Calculated properties

binary-encounter-Bethe (BEB) theory on G0W0 levels//ωB97X-D3(BJ) run on gaseous AsF3, name: arsenic trifluoride (remark: not checked against measurements) finished: electron-impact ionisation rate coefficient for Maxwellian electrons at kT = 2 eV = 2.3e-17 m³/s, electron-impact ionisation rate coefficient for Maxwellian electrons at kT = 3 eV = 3.5e-16 m³/s, electron-impact ionisation rate coefficient for Maxwellian electrons at kT = 5 eV = 3.8e-15 m³/s, electron-impact ionisation rate coefficient for Maxwellian electrons at kT = 10 eV = 2.9e-14 m³/s
binary-encounter-Bethe (BEB) theory on G0W0 levels//ωB97X-D3(BJ) run on gaseous SiBr2, name: dibromosilylene (remark: not checked against measurements) finished: electron-impact ionisation rate coefficient for Maxwellian electrons at kT = 2 eV = 4.6e-16 m³/s, electron-impact ionisation rate coefficient for Maxwellian electrons at kT = 3 eV = 3.7e-15 m³/s, electron-impact ionisation rate coefficient for Maxwellian electrons at kT = 5 eV = 2.2e-14 m³/s, electron-impact ionisation rate coefficient for Maxwellian electrons at kT = 10 eV = 1e-13 m³/s
binary-encounter-Bethe (BEB) theory on G0W0 levels//ωB97X-D3(BJ) run on gaseous Pt(CO)3(NMe3), name: tricarbonyl(trimethylamine)platinum (remark: not checked against measurements) finished: electron-impact ionisation rate coefficient for Maxwellian electrons at kT = 2 eV = 1e-15 m³/s, electron-impact ionisation rate coefficient for Maxwellian electrons at kT = 3 eV = 6.7e-15 m³/s, electron-impact ionisation rate coefficient for Maxwellian electrons at kT = 5 eV = 3.8e-14 m³/s, electron-impact ionisation rate coefficient for Maxwellian electrons at kT = 10 eV = 1.9e-13 m³/s
binary-encounter-Bethe (BEB) theory on G0W0 levels//ωB97X-D3(BJ) run on gaseous Co(OMe), name: methoxocobalt (remark: not checked against measurements; a ground state's spin is unsure; spin-contaminated) finished: electron-impact ionisation rate coefficient for Maxwellian electrons at kT = 2 eV = 4.6e-16 m³/s, electron-impact ionisation rate coefficient for Maxwellian electrons at kT = 3 eV = 2.8e-15 m³/s, electron-impact ionisation rate coefficient for Maxwellian electrons at kT = 5 eV = 1.5e-14 m³/s, electron-impact ionisation rate coefficient for Maxwellian electrons at kT = 10 eV = 6.7e-14 m³/s
binary-encounter-Bethe (BEB) theory on G0W0 levels//ωB97X-D3(BJ) run on gaseous Ru(acac)(CO)2, name: (acetylacetonato)dicarbonylruthenium (remark: not checked against measurements) finished: electron-impact ionisation rate coefficient for Maxwellian electrons at kT = 2 eV = 9e-16 m³/s, electron-impact ionisation rate coefficient for Maxwellian electrons at kT = 3 eV = 6.2e-15 m³/s, electron-impact ionisation rate coefficient for Maxwellian electrons at kT = 5 eV = 3.7e-14 m³/s, electron-impact ionisation rate coefficient for Maxwellian electrons at kT = 10 eV = 1.9e-13 m³/s
binary-encounter-Bethe (BEB) theory on G0W0 levels//ωB97X-D3(BJ) run on gaseous NiFCl, name: chlorofluoronickel (remark: not checked against measurements) finished: electron-impact ionisation rate coefficient for Maxwellian electrons at kT = 2 eV = 7e-17 m³/s, electron-impact ionisation rate coefficient for Maxwellian electrons at kT = 3 eV = 8e-16 m³/s, electron-impact ionisation rate coefficient for Maxwellian electrons at kT = 5 eV = 6.6e-15 m³/s, electron-impact ionisation rate coefficient for Maxwellian electrons at kT = 10 eV = 4e-14 m³/s
binary-encounter-Bethe (BEB) theory on G0W0 levels//ωB97X-D3(BJ) run on gaseous c-C4H7F, name: fluorocyclobutane (remark: not checked against measurements) finished: electron-impact ionisation rate coefficient for Maxwellian electrons at kT = 2 eV = 1.2e-16 m³/s, electron-impact ionisation rate coefficient for Maxwellian electrons at kT = 3 eV = 1.4e-15 m³/s, electron-impact ionisation rate coefficient for Maxwellian electrons at kT = 5 eV = 1.1e-14 m³/s, electron-impact ionisation rate coefficient for Maxwellian electrons at kT = 10 eV = 6.7e-14 m³/s
binary-encounter-Bethe (BEB) theory on G0W0 levels//ωB97X-D3(BJ) run on gaseous As(OEt)3, name: triethoxyarsine (remark: not checked against measurements) finished: electron-impact ionisation rate coefficient for Maxwellian electrons at kT = 2 eV = 4.6e-16 m³/s, electron-impact ionisation rate coefficient for Maxwellian electrons at kT = 3 eV = 4.2e-15 m³/s, electron-impact ionisation rate coefficient for Maxwellian electrons at kT = 5 eV = 3e-14 m³/s, electron-impact ionisation rate coefficient for Maxwellian electrons at kT = 10 eV = 1.7e-13 m³/s